Computed values

* InGaZnO₄ in a low-density amorphous state at 5.53 g/cm³, O atom (bonded to 3 In and 1 Ga; 2.96 Å from the defect) at interstitial H (charge +1; as a hydroxyl; nearest metals Ga at 2.3 Å, Ga at 2.3 Å, Zn at 2.5 Å, In at 2.9 Å and In at 3.0 Å): LAK on r2SCAN geometries (remark: such values missed their lab check; a learned potential made the glass; includes a lasting rearrangement of the glass) quadrupole coupling C_Q of ¹⁷O -3.15 MHz